First-principles data

| crystal | space group | method | result |
|---|---|---|---|
| Ru2Pt | I4/mmm | r2SCAN+rVV10 | total magnetic moment per atom 0.00 μB per atom |
| Ba2Pt10H | Cmm2 | r2SCAN meta-GGA | bulk modulus K 159 GPa |